HSE06 ΔSCF on r²SCAN+rVV10 geometries run on Si(100)-(2×1) with every dimer capped by one OH and one H, the OH groups aligned on one side of the row, surface Si atom (bonded to O and 2 Si, and to N of the adsorbate; 1.4 Å below the adsorbate-free surface's top heavy atom) beside reacted Sn(NMe2)4 (split into C6H19N3Sn (with H from the slab, on Si) and C2H6N (on Si)), surface coverage 0.85 nm⁻² (remark: its lab check passed, but had no case like this; other products may be lower) finished: Si 2p3/2 core-electron binding energy (CEBE) from the adsorbate-free substrate's vacuum level on a scale anchored to one measured line = 105.07 eV, Si 2p3/2 core-level shift with respect to the substrate line = 1.38 eV
harmonic transition-state theory on rev-vdW-DF2 run on reaction Ru(acac)2(CO)2* → Ru(acac)2(CO)* + CO* on Ru(0001) precovered with 7.5 H per nm², 1.59 nm² cell, acac: acetylacetonate (remark: this method missed its lab check on clean surfaces' barriers; may be too fast, as any rise to the separated fragments isn't counted) finished: log10 of the rate constant of the forward reaction in s⁻¹ at 200 °C = 10.9, log10 of the rate constant of the forward reaction in s⁻¹ at 300 °C = 11.3, log10 of the rate constant of the forward reaction in s⁻¹ at 400 °C = 11.6
ωB97M-V//ωB97X-D3(BJ) run on reactant adduct in the vapor-phase ligand-exchange step TaF5 + SiH2I2 → TaF4I + SiH2FI, spin multiplicity 1 (remark: not checked against measurements) finished: H(298 K) − ΣH(free reactants, 298 K) = -29.4 kJ mol⁻¹
r²SCAN+rVV10 run on wurtzite GaN alloyed with Sc at 16.7% of the cation sites, Ga40Sc8N48 SQS (one configuration), (0001) film strained biaxially by +3%, homogeneous +P to -P or reverse switching through the layered hexagonal structure (remark: this method missed its lab check; real films switch at far lower fields) finished: forward intrinsic coercive field (maximum-slope estimate from the switching path) = 24.9 MV/cm, backward-switching intrinsic E_c, from the steepest gradient of the energy–polarization path = 25.1 MV/cm
r²SCAN+rVV10 run on amorphous SiO2 with 4.1 OH per nm², C atom (in a molecule with no bond to the surface; bonded to H, 2 C and Mo; one of 12 alike) of intact adsorbed Mo(C6H6)2, coverage 0.69 per nm² (remark: one small patch, and a learned potential made the glass; the surface is metastable, as it has a lower form) finished: bonded C–H distance = 1.08 angstrom, minimum bond distance r_min(C–C) = 1.41 angstrom, maximum C–C bond length = 1.42 angstrom, bonded C–Mo distance = 2.28 angstrom, height along the surface normal, measured from the adsorbate-free slab's topmost heavy atom = 3.3 angstrom
RPBE run on Co (P63/mmc, hexagonal), Hf on Co's site at the basal ⟨a⟩ edge dislocation, Burgers vector b = 1/3⟨11-20⟩, dislocation line ∥ ⟨1-100⟩, glide plane (0001), defect spacing along the line 8.7 Å (remark: the same calculation in r2SCAN missed its lab check in other metals) finished: binding energy to the dislocation (positive = attractive) = 0.77 eV
optB88-vdW//rev-vdW-DF2 run on Nb2B3 (niobium boride) (Cmcm, orthorhombic) (remark: not checked against measurements) finished: ΔH_f(298 K), harmonic approximation = -0.740 eV/atom
scalar-relativistic r²SCAN run on Ru–Cs pair (neutral atoms, isolated), lowest state found, referenced to the free atoms (remark: not checked against measurements) finished: interaction energy at a separation of 0.8 Å = 667.0 eV, interaction energy at a separation of 0.9 Å = 423.9 eV, interaction energy at a separation of 1 Å = 272.2 eV, interaction energy at a separation of 1.1 Å = 173.9 eV, interaction energy at a separation of 1.2 Å = 111.8 eV, interaction energy at a separation of 1.3 Å = 72.18 eV